Calculated properties

Formula	Symmetry	Case	Functional	Remark	Result
(2×1) reconstruction of clean Si(001)	-	band of the symmetric Ge-H stretch of GeH2 bonded to Ge and Si (one mode per cell) at the reacting site after the step Ge2H6(g) → Ge2H5* + H* (at neighbouring atoms of two dimers in one row (bare Si and bare Si)), cell area 2.4 nm²	r2SCAN+rVV10	the product may have lower forms	harmonic frequency 2122 cm⁻¹; ν_anh (Morse estimate) 2044 cm⁻¹; harmonic frequency with H replaced by D 1508 cm⁻¹
amorphous SiO2 with 4.1 OH/nm²	-	band of the O-H stretch of hydrogen-bonded OH bonded to Si (the lower in wavenumber of 2 such; one mode per cell) at the reacting site after the step O-H* + O-Hf(C5H5)(NMe2)2* → (O)2Hf(C5H5)(NMe2)* + HNMe2 (earlier: HfCp(NMe2)3 binds at O-H and loses NMe2 as HNMe2), cell area 1.5 nm²	rev-vdW-DF2	such values missed their lab check in r2SCAN+rVV10; one small patch, and a learned potential made the glass; the product may have lower forms	harmonic frequency 3047 cm⁻¹
baddeleyite-type HfO2	-	Sr-H pair (Sr_{Hf}–H_{i}), charge -1, C1 symmetry, local vibrational mode: the highest of 2, mainly a stretch of O-H	DFT-r2SCAN	-	harmonic vibrational frequency 3610 cm⁻¹; harmonic wavenumber with deuterium substituted for the hydrogen atom of the defect 2624 cm⁻¹; harmonic vibrational frequency with ¹⁸O substituted for ¹⁶O at an O site 0.97 Å from the defect H atom 3599 cm⁻¹
β-Si3N4	P63/m	Ti on Si's site next to interstitial H, charge -2, Cs symmetry, local vibrational mode: the 2nd highest of 7	RPBE at r2SCAN's lattice	-	harmonic wavenumber for a supercell of 84 lattice sites with single-k-point sampling 1562 cm⁻¹